Calculated properties

HSE06 hybrid DFT run on monoclinic Ga₂AlAsSe₃(010) surface (space group Cm), thickness t = 5.8 Å (remark: doubtful: the cell's symmetry or starting geometry may have kept it from a lower structure) finished: calculated E_g (direct) = 1.345 eV